Calculated properties

crystal & symmetry & functional & result \\
\hline
F8MgSc2 & C2/m & r2SCAN with spin–orbit coupling & SOC-induced valence-band spin splitting 0.00 meV; α (VB spin splitting) 0.00 eV Å; energy separation of the spin-split conduction bands 0.00 meV; conduction-band spin-splitting coefficient α 0.00 eV Å \\
O3Pt2Rb & R-3m & DFT-r2SCAN & E_coh (SOC) 4.11 eV/atom \\